Calculated properties

Compound & Space group & Case & Theory & Result \\
\hline
monoclinic Mg$_{2}$Cd$_{4}$S$_{5}$Se & Cm & Al$_{Cd}$ center (site 2 of 4), site fraction 1/12 & r²SCAN & lattice parameter a 15.26 Å; unit-cell parameter b 4.142 Å; lattice constant c 9.828 Å; ⟨d$_{NN}$⟩ (dopant site, 4-fold coordination) 2.333 Å; atomic volume change ΔΩ/Ω$_{0}$ -0.291 % \\
hexagonal TaW$_{3}$N$_{4}$ & P-6m2 & - & r²SCAN & lattice parameter a 2.877 Å; lattice constant c 11.52 Å; crystal density 15.85 g/cm³; mean nearest-neighbor separation 2.189 Å; shortest nearest-neighbor distance 2.174 Å \\
ZnN6 & P1 & - & HSE06 & lattice parameter a 5.782 Å; unit-cell parameter b 6.289 Å; lattice constant c 7.276 Å \\
Nb5Ir4Rh & P4/mmm & - & r²SCAN & lattice parameter a 2.861 Å; lattice constant c 19.30 Å; crystal density 14.05 g/cm³; mean nearest-neighbor separation 2.793 Å; shortest nearest-neighbor distance 2.787 Å \\
HfGe3O8 & C2/m & Si substituting for Ge (site 2 of 2), 1 in 9 & r²SCAN & lattice parameter a 8.907 Å; unit-cell parameter b 5.947 Å; lattice constant c 4.508 Å; ⟨d$_{NN}$⟩ (dopant site, 6-fold coordination) 1.815 Å; atomic volume change ΔΩ/Ω$_{0}$ -1.461 % \\
Sc3Ag4Ge2 & P31m & - & r²SCAN & lattice parameter a 6.987 Å; lattice constant c 3.992 Å \\
orthorhombic vanadium oxydifluoride (VOF$_{2}$) & Pnn2 & - & r²SCAN & lattice parameter a 5.380 Å; unit-cell parameter b 7.380 Å; lattice constant c 5.180 Å \\
FeGa & R-3m & In substituting for Ga (site 1 of 3), 1 in 13 & r²SCAN & lattice parameter a 12.54 Å; lattice constant c 7.774 Å; ⟨d$_{NN}$⟩ (dopant site, 12-fold coordination) 2.617 Å; atomic volume change ΔΩ/Ω$_{0}$ 2.194 % \\
monoclinic LiCaGaN$_{2}$ & P2$_{1}$/c & P$_{N}$ center (site 2 of 2), site fraction 1/16 & HSE06 & lattice parameter a 5.833 Å; unit-cell parameter b 7.017 Å; lattice constant c 5.973 Å; ⟨d$_{NN}$⟩ (dopant site, 4-fold coordination) 2.289 Å; atomic volume change ΔΩ/Ω$_{0}$ 4.515 % \\
AlB2-type manganese diboride & P6/mmm & Zn$_{Mn}$ center, site fraction 1/8 & r²SCAN & lattice parameter a 3.011 Å; lattice constant c 3.090 Å; ⟨d$_{NN}$⟩ (dopant site, 12-fold coordination) 2.331 Å; atomic volume change ΔΩ/Ω$_{0}$ 2.676 % \\
tetragonal Zr$_{4}$CoPt & I422 & - & r²SCAN & lattice parameter a 6.520 Å; lattice constant c 5.454 Å; crystal density 8.866 g/cm³; mean nearest-neighbor separation 2.770 Å; shortest nearest-neighbor distance 2.727 Å \\
1T-silicon ditelluride & - & - & r²SCAN+rVV10 & lattice parameter a 3.782 Å; lattice constant c 6.761 Å \\
Sb2Se2Te & R3m & Cu substituting for Sb (next to 3 Se and 3 Te), 1 in 14 & r²SCAN+rVV10 & lattice parameter a 4.091 Å; lattice constant c 29.72 Å; ⟨d$_{NN}$⟩ (dopant site, 6-fold coordination) 3.203 Å; atomic volume change ΔΩ/Ω$_{0}$ -1.301 % \\
tetragonal FrRb$_{2}$Au$_{3}$ & P4/mmm & - & r²SCAN & lattice parameter a 4.185 Å; lattice constant c 12.49 Å \\
Ni5GaAs & P4/mmm & Si substituting for As, 1 in 4 & r²SCAN & lattice parameter a 3.627 Å; lattice constant c 6.283 Å; ⟨d$_{NN}$⟩ (dopant site, 8-fold coordination) 2.278 Å; atomic volume change ΔΩ/Ω$_{0}$ -0.813 % \\
monoclinic Ca$_{2}$IrAuIn$_{4}$ & Pm & - & r²SCAN & lattice parameter a 4.441 Å; unit-cell parameter b 7.838 Å; lattice constant c 5.737 Å; crystal density 8.369 g/cm³; mean nearest-neighbor separation 2.831 Å; mean separation ⟨d⟩ between calcium and its 13 closest neighbors 3.359 Å \\